Simulation summary

DFT-PBEsol run on intermetallic MgZrNi2 (Amm2, No. 38), (010) surface plane, film 8.4 angstroms in thickness finished: surface energy per unit area = 1.80 J m⁻²